Computed values

We ran CCSD(T)//PBE0-D3(BJ) on the gas-phase reaction Sn(NMe2)4 + H2O → Sn(NMe2)3(OH) + HNMe2 (remark: not checked against measurements; the reactants first form a complex; the barrier from the reactants' complex may be much higher) and found that its activation enthalpy at 298 K (one step, from separated reactants) is 0.7 kJ/mol.
When a neutral Sr atom interacting with a neutral In atom in vacuum (zero of energy at infinitely separated atoms, lowest electronic state obtained) is calculated with scalar-relativistic MP2 (remark: not checked against measurements), the interaction energy (2.6 Å apart) is 0.688 eV and the interaction energy (2.8 Å apart) is 0.293 eV.
When Si_Rh at the ISF on the (111) plane in Rh (Fm-3m) is calculated with PBEsol on r2SCAN geometries (remark: not checked against measurements), the segregation energy (on the site nearest the fault plane, negative if bound) is -0.125 eV.
We ran RPBE//rev-vdW-DF2 on the bond-breaking step CH2OH* → CHOH* + H* on oxygen-precovered ruthenium (0001), 3.9 O nm⁻² (slab area 1.02 × 10⁻¹⁴ cm² per cell) and found that its activation barrier from the adsorbed reactant is 0.47 eV, its reverse activation barrier from the separately adsorbed products is 0.59 eV and its energy of the transition state less that on the clean surface, both relative to the gas is 0.39 eV.